First-principles data

Within optB86b-vdW, GaBSb2 in R3m (on the lattice of InBSb2) is found to have a theoretical bandgap of 0.00 eV.
SrPt2B2 in Fddd was studied in DFT (LDA), where its theoretical bandgap equals 0.00 eV.
Within rVV10, CO2 in P4_2/mnm (at 1 GPa) is found to have a theoretical bandgap of 6.25 eV.
Within hybrid DFT (HSE06), Au4MnSe4 in I-42m (on the lattice of Au4MnTe4) is found to have a theoretical bandgap of 0.00 eV.
AgC6F5 in Cmcm (+2.25% shear strain between [001] and [100]) was studied in evGW@r2SCAN, where its theoretical bandgap equals 5.86 eV.
FePbGe in Pbcm was studied in DFT (PBEsol), where its theoretical bandgap equals 0.00 eV.
C4H4O2 in P-1 (at 1 GPa) was studied in DSH, where its theoretical bandgap equals 7.32 eV.
Ti4MoIr3 in I4/mmm was studied in hybrid DFT (HSE06), where its theoretical bandgap equals 0.00 eV.
Within DD-r2SCANH, Ga4Al4TeSe7 in P3m1 is found to have a theoretical bandgap of 1.69 eV.
Within hybrid DFT (HSE06), GeSnSTe in R3m (+1.8% shear strain between [11-20] and [0001]) is found to have a theoretical bandgap of 0.62 eV.
L12 Fe3Ga in Pm-3m was studied in hybrid DFT (HSE06), where its theoretical bandgap equals 0.00 eV.
Ru2NiAl3 in P4/mmm was studied in optPBE-vdW, where its theoretical bandgap equals 0.00 eV.